DFT results

Task: estimate the RPBE result for Ag at the coincidence-site interface formed by joining Mo(110) to Ru(0001) (area per solute 1.05 nm², surface cell ratio 15:16, relative rotation 24.7°, residual Ru strain 3% / 0.9%) (remark: the same calculation in r2SCAN missed its lab check; an idealized interface, with no sites tried inside the Ru).
Answer: Rice-Wang change in the work of separation per solute atom (negative if embrittling) (solute on the Mo fracture surface) -1.47 eV

Task: estimate the DD-RSH-CAM result for the Ba$_{Zn}$ defect in MgZn$_3$Se$_4$ in P-43m (chemically ordered alloy).
Answer: distance from the Ba atom to its nearest neighbour, Se (charge +1) 2.94 Å, displacement of the Ba atom from the lattice site (charge +1) 0.77 Å, distance from the Ba atom to its nearest neighbour, Se (charge 0) 2.99 Å and displacement of the Ba atom from the lattice site (charge 0) 0.10 Å

Q: What does RPBE//r2SCAN+rVV10 give for the etch step (*Ge)2(*GeH)Ge(OH) + HF(g) + HF(g) → (*Ge)(*GeH)GeF(OH) + *GeH + HF(g) (HF breaking the Ge-Ge back bond, with a second HF as the proton's relay) on Ge(100)-2×1 with each dimer capped by one OH and one H and all OH aligned along one side of the row (the Ge whose 2.44 Å bond is severed, initially bonded to O (1.80 Å) and Ge (2.44, 2.45, 2.52 Å), simulation cell of 1.28 nm²) (remark: r2SCAN+rVV10 missed its lab check on barriers; the relay never takes the proton)?
A: The activation barrier (from the adsorbed state) is 2.01 eV, the transition-state energy (relative to the separated reactants) is 1.06 eV and the reverse barrier (from the adsorbed products) is 0.96 eV.

Q: What does r2SCAN ΔSCF on HSE06 geometries give for a Hf atom (bonded to 6 O at 2.11 to 2.23 Å and 1 F at 2.11 Å; bonded to the added F; 5.2 Å into the amorphous HfO2 from the interface) at an O vacancy with added F (charge +1; 5.5 Å into the amorphous HfO2 from the interface) in a stack of a-HfO$_2$-coated a-In$_2$O$_3$ (remark: atoms' shifts narrowly missed their lab check; one small model of the interface; the frozen core made Hf's shifts 21% too large in test molecules)?
A: The core-level Hf 4f binding-energy shift (relative to the same atom without the defect) is 0.57 eV.

Q: What does harmonic transition-state theory on rev-vdW-DF2 give for the reaction Ru(EtCp)(dmpd)* → Ru(CH3C(CH)CHC(CH2)CH3)(EtCp)* + H* on Ru(10-15) (dmpd: 2,4-dimethylpentadienyl) (remark: this method missed its lab check on barriers; an adsorbate's ring lies on the surface, and has nearly left its metal)?
A: The log10 of the backward rate constant in s⁻¹ (300 °C, per site at unit coverages) is -3.5.

Q: What does HSE06 give for Nb on Hf's site next to Sr on Hf's site in monoclinic HfO2 in P21/c (charge -2, spin 1/2, about C1 symmetry, nucleus: O with 1 Hf at 1.98 Å, 1 Nb at 1.99 Å and 1 Sr at 2.43 Å, 1.99 Å from the atom with the most spin)?
A: The principal ¹⁷O hyperfine value (smallest in size) is -7.10 MHz, the principal ¹⁷O hyperfine value (middle in size) is 8.21 MHz, the principal ¹⁷O hyperfine value (largest in size) is 10.2 MHz and the core-polarization part of the isotropic ¹⁷O hyperfine coupling is 2.22 MHz.

Q: What does RPBE//r2SCAN+rVV10 give for the reaction Si2Cl6 → SiCl3* + SiCl3* (dissociative adsorption; SiCl3 = trichlorosilyl) on bare GaN(10-10) (lateral cell size 0.99 nm²) (remark: not checked against measurements)?
A: The reaction energy (from the separated reactants to the product) is -0.63 eV.

Q: What does HSE06 give for an Ag$_{Zn}$-N$_{O}$ pair in B4 ZnO (q = +1, S = 1/2, approximate Cs symmetry) (remark: this charge is never the stable one; the ground state is unsure)?
A: The net spin on all the Ag atoms is -0.04 electrons, the net spin on all the N atoms is 0.96 electrons, the net spin on all the O atoms is 0.27 electrons and the net spin on all the Zn atoms is -0.19 electrons.

Q: What does r2SCAN give for a Zn atom (bonded to 3 O; to 5 O without the defect; 3.62 Å from the defect) at an O vacancy holding two H (charge +2; as one H on metal and a hydroxyl; the missing O was bonded to 2 Ga and 1 Zn; nearest metals Ga at 1.7 Å, Zn at 2.0 Å, Ga at 2.9 Å, Zn at 3.0 Å and Ga at 3.3 Å) in amorphous ternary oxide containing gallium and zinc in a mole ratio of 1 to 5 (remark: not checked against measurements; a learned potential made the glass; without the cell's charged background, about 0.2 eV higher per unit of positive charge; with the core hole its sign may differ)?
A: The initial-state Zn 1s binding-energy shift (relative to its element's mean in the defect-free film) is 0.98 eV and the initial-state Zn 1s binding-energy shift (relative to the same atom without the defect) is 0.69 eV.

Q: What does r2SCAN give for the Te$_{O}$ defect in bixbyite In$_2$O$_3$ (net spin moment: 0 μB for charge +2, 1 μB for charge +1) (remark: one charge is never the lowest (negative U); the host also self-traps holes; from an extrapolated curve; such barriers missed their lab check, and real ones can be far lower)?
A: The Marcus capture barrier (hole capture at charge +1) is 0.07 eV.

Q: What does HISS give for Sb on Si's site next to Sb on Si's site in diamond cubic Si in Fd-3m (net spin 0 μB at charge +2 and 1 μB at charge +1) (remark: the pair isn't bound at some charges; depends on the cell's size; such values missed their lab check)?
A: The relaxation energy (charge +2, from the geometry of charge +1) is 0.01 eV, the Huang Rhys factor (charge +2, from the geometry of charge +1) is 0.53, the effective phonon energy (charge +2, along the +2/+1 configuration coordinate) is 27 meV, the relaxation energy (charge +1, from the geometry of charge +2) is 0.01 eV, the Huang Rhys factor (charge +1, from the geometry of charge +2) is 0.50 and the effective phonon energy (charge +1, along the +2/+1 configuration coordinate) is 24 meV.

Task: estimate the r2SCAN+rVV10 result for the removal of one surface atom as H2O(g) on α-quartz SiO2(10-10) with 7.6 vicinal silanols per nm², after adsorbing 1.5 HCl per nm² (A = 1.31 nm² per surface cell) (remark: not checked against measurements; an upper bound).
Answer: removal energy (at the easiest site found, with any ligands taken from the surface) 1.05 eV

Q: What does rev-vdW-DF2 give for RhCp(CO)2 adsorbed on Rh(211) precovered with 7.9 O per nm² (lateral cell area: 1.78 nm²) (remark: this method missed its lab check on clean surfaces; the layer rearranges into a higher form than its reference, and a lower one may exist; an adsorbate's ring lies on the surface, and has nearly left its metal; a bond is so stretched that an adsorbate may be little more than its pieces; it may split as it lands)?
A: The change in adsorption energy from the clean surface (positive if weaker) is 2.66 eV.

Task: estimate the LAK on r2SCAN geometries result for an O atom (bonded to 1 Ga and 2 Zn at 1.83 to 1.96 Å) (the lower in coupling of 2 such) in amorphous ternary oxide containing gallium and zinc in a mole ratio of 1 to 2 (undefected host, quenched structure no. 7) (remark: such values missed their lab check; a learned potential made the glass; the sign means little, as η is near 1).
Answer: quadrupole coupling C_Q of ¹⁷O -3.55 MHz

Task: estimate the HSE06 result for substitutional Si on the C site near the SiO$_2$/4H-SiC(11-20) interface (on the 4H-SiC side, 6.8 Å from interface 1, site with 4 Si nearest neighbors) (remark: one site in one model; this method missed its lab check).
Answer: vertical level above valence band of 4H-SiC (charge +1 to 0) 0.64 eV, relaxation energy after the vertical transition (charge +1 to 0) 0.38 eV, vertical level above valence band of 4H-SiC (charge 0 to +1) -0.03 eV, relaxation energy after the vertical transition (charge 0 to +1) 0.30 eV and mass-weighted displacement ΔQ between the charge states (+1/0) 0.9 amu^½ Å

Q: What does HSE06 give for a F$_{S}$-O$_{S}$ pair in 2H-MoS$_2$ (2H polytype, at the measured lattice, charge 0, Cs symmetry, local vibrational mode: the highest of 4)?
A: The harmonic wavenumber is 546 cm-1.